{"compound": "LaLuTaNbO8", "space_group": "P2", "system": "-2% biaxial strain in the (010) plane", "method": "r²SCAN", "me* [m0]": 2.58}
{"compound": "HfZrSi2O8", "space_group": "Amm2, orthorhombic", "method": "PBEsol", "me* [m0]": 0.40}
{"compound": "CdZn4S5", "space_group": "R3m", "method": "r²SCAN", "me* [m0]": 0.19}
{"compound": "cadmium zinc sulfide (Cd4Zn3S7)", "space_group": "Imm2, orthorhombic", "method": "PBE", "me* [m0]": 0.14}